According to r2SCAN, RhHf5Sb2 (#140) has a volume per atom of 20.8 Å3/atom.
At the vdW-DF3-opt2 level, Cd substituting for Al (next to 6 Al, 4 Ni and 4 Ru) in RuRhNiAl3 (P4mm) (1 in 12) (remark: doubtful: it includes the strain energy of another functional's geometry) shows a ΔE_sub of 2.26 eV.
According to r2SCAN, a ReMn3O6(010) slab (#14) (7.8 Å thick film) (remark: not the ground state; doubtful: the result may have an error that comes from the set-up or the analysis) has a largest atomic spin magnetic moment of 4.223 μB.
According to PBEsol+DMFT, a (101)-oriented film of PdCo2Fe2 (≈11-Å-thick layer with the outermost Co substituted by Ir, indices in the ordered crystal's lattice basis) has a largest screened d-shell local moment in the paramagnetic phase of 2.751 μB and an instantaneous d-shell moment (maximum over sites) of 2.911 μB.
At the r2SCAN+SOC level, TaZr2Si2 (#127) shows a calculated E_gap of 0.00 eV.
According to r2SCAN, a neutral C vacancy in SnSi10C (Pm) (48-atom cell) (remark: doubtful) has a cell spin magnetic moment of 0.250 μB and a largest atomic spin magnetic moment of 0.030 μB.
According to SOGGA, a neutral Vac_Hf center in SnNi9Hf2 (#123) (calculated in a cell of 48 atoms) has a N(E) within ~0.4 eV of EF of 0.877 states/eV per atom.
According to LDA, SnGa3Au4Ba2 (#115) has a N(E) within ~0.4 eV of EF of 0.480 states/eV per atom.
At the r2SCAN level, a Si_C center in α-diniobium carbide (#62) (1-in-8 replacement) shows a lattice parameter a of 11.12 Å, a b-axis lattice constant of 3.143 Å, a c lattice constant of 5.009 Å, a mean distance between the dopant and its 6 nearest neighbours of 2.388 Å and a per-atom volume change ΔV/V0 of 3.641 %.
According to HSE12s, an Au4Si(001) slab (#20) (3.9 Å thick film) has a N(E) within ~0.2 eV of EF of 0.205 states/eV per atom.
At the mBEEF level, a Sn2In3NiY3(10-10) slab (#189) (6.5 Å thick film) shows a N(E) within ~0.2 eV of EF of 0.521 states/eV per atom.
According to rMS-RPBEl, a neutral Sn_In center in SnInPt2Ba (#2) (30-atom cell, μi = μi(pure element)) (remark: doubtful: it includes the strain energy of another functional's geometry) has a defect formation energy of -0.38 eV.
According to r2SCAN, a W4Nb(100) slab (#12) (19.4 Å thick film) has a N(E) within ~0.2 eV of EF of 0.489 states/eV per atom.
At the r2SCAN level, AlZr2 (#63) shows a volume per atom of 20.6 Å3/atom.
At the PBEsol level, the (0001) surface of IrRh3Cu3 (P63/m) (6.5 Å film) shows a N(E) within ~0.2 eV of EF of 1.222 states/eV per atom.
At the PET-MAD-S 1.6 (machine-learned potential) level, a SnTe5(100) slab (#10) (16.4 Å thick film) shows a surface energy of 0.27 J/m².
At the PBEsol level, Mo5B2P (#140) shows a K0 of 299 GPa.
At the r2SCAN+D3(BJ) level, SnZrTe4 (#10) shows an average layer spacing d_avg of 6.679 Å.
At the r2SCAN level, a ZnLaAsN(11-20) slab (#186) (6.0 Å thick film) shows a surface energy of 0.82 J/m².
At the PBEsol level, the (0001) facet of TmH3 (thulium trihydride) (#194) (12.8 Å thick film) shows a film thickness (nucleus to nucleus) of 11.68 Å and a minimum interatomic distance of 2.046 Å.
According to r2SCAN+rVV10+SOC, the (110) surface of Sc3Au2Cu (P4/mmm) (4.7 Å film) has a WF of 3.75 eV.
At the r2SCAN+D3(BJ)-ATM level, the (10-10) surface of Mg2HfPt3 (P-3m1) (3.9 Å film) (remark: doubtful) shows a WF of 3.65 eV.
According to HSE06, a TaCs2Br6(110) slab (#225) (7.5 Å thick film) has a WF of 3.81 eV.
According to PBEsol, a VNbO5(010) slab (#11) (7.4 Å thick film) has an ionization energy of 6.80 eV.
According to r2SCAN, Ni2CoV2Si4 (#107) has a N(E) within ~0.2 eV of EF of 0.541 states/eV per atom, an isotropic shear modulus μ (Hill approximation) of 56.73 GPa, a Young's modulus (Voigt–Reuss–Hill average) of 154.2 GPa, an elastic tensor component C11 of 289.8 GPa, an elastic tensor component C12 of 110.9 GPa and an elastic tensor component C13 of 139.4 GPa.
According to v2-sregTM, a neutral Zr-on-Hf antisite in HfZrO (P3m1) (27-atom cell) has a N(E) within ~0.4 eV of EF of 0.298 states/eV per atom.
At the PBEsol level, GaInLiNaS4 (#82) shows a density of 3.078 g/cm3, a mean NN distance of 2.385 Å, a lattice parameter a of 5.938 Å, a mean separation ⟨d⟩ between lithium and its 4 closest neighbors of 2.514 Å and a mean separation ⟨d⟩ between sodium and its 4 closest neighbors of 2.670 Å.
According to rev-vdW-DF2, an I_Te center (site 3 of 4) in Mo3TaS4Te4 (#6) (1-in-8 replacement) has a N(E) within ~0.4 eV of EF of 0.248 states/eV per atom.
According to r2SCAN, a neutral Pt vacancy in PtAgF6 (R-3) (32-atom cell) has an average displacement of first-nearest-neighbor atoms away from the defect site of 0.313 Å and a largest displacement of a host atom of 0.400 Å.
According to LDA, an Au_Mg center (13-fold site) in Ag2RhMg3 (#123) (1-in-12 replacement) (remark: doubtful: it includes the strain energy of another functional's geometry) has a ΔE_sub of 0.73 eV.
According to r2SCAN, a neutral Vac_P center (site 3 of 4) in Al6InP7 (#119) (calculated in a cell of 28 atoms) has an average displacement of first-nearest-neighbor atoms away from the defect site of -0.106 Å and a largest displacement of a host atom of 0.753 Å.
At the HISS level, a Ga2GeSe(110) slab (#122) (8.1 Å thick film) shows a calculated E_gap of 1.64 eV.